[r2SCAN] intermetallic PdAu3Cu2In3 (P-62m), point defect Cu_i[0], cell size N_atoms = 27: density of electronic states g(E) within roughly 0.4 eV on either side of the Fermi level = 0.307 states/eV per atom
[r2SCAN+SOC] intermetallic UNi4Zn (F-43m): density of electronic states g(E) within roughly 0.4 eV on either side of the Fermi level = 1.203 states/eV per atom
[optB88-vdW] hafnium selenide (Hf2Se3) (Cc): density of electronic states g(E) within roughly 0.4 eV on either side of the Fermi level = 0.448 states/eV per atom
[PBEsol] Hf3InN2 (P63/mmc), Fe substituting for In, 1 in 6: density of electronic states g(E) within roughly 0.4 eV on either side of the Fermi level = 0.449 states/eV per atom, spin polarisation near the Fermi level = 8.30 %, net spin magnetic moment per cell = 2.221 Bohr magnetons, maximum local spin moment = 2.525 Bohr magnetons